Calculated properties

compound & space group & case & method & remark & energy per unit area to pull the two half-crystals rigidly apart by 1.05 Å [J m-2] & energy per unit area to pull the two half-crystals rigidly apart by 1.4 Å [J m-2] & energy per unit area to pull the two half-crystals rigidly apart by 1.9 Å [J m-2] & energy per unit area to pull the two half-crystals rigidly apart by 2.6 Å [J m-2] & energy per unit area to pull the two half-crystals rigidly apart by 3.6 Å [J m-2] & rigid separation energy in the large-separation limit [J m-2] \\
\hline
RuTi & #221 & mode I cleavage on (111), cleavage between adjacent Ti and Ru planes spaced 0.89 Å apart & r²SCAN & r2SCAN probably overstates the clean faces' magnetism & 3.208 & 4.222 & 5.223 & 5.998 & 6.448 & 6.646 \\